OH/H-terminated Si0.5Ge0.5(100) (OH on Si and H on Ge of each dimer, alternating sides along the row), Mo atom (in F6Mo; bonded to 6 F, and to Ge of the surface) of reacted MoF6 (split into F5Mo (on Ge) and F (on Si)), at a coverage of 0.82/nm²
functional: r²SCAN ΔSCF on r²SCAN+rVV10 geometries
remark: not checked against measurements; one random arrangement of the alloy; other products may be lower; functionals disagree widely; less sure for a transition metal in a compound
Mo 3d5/2 initial-state shift vs. Mo bound to 6 F in MoF6(g): -3.12 eV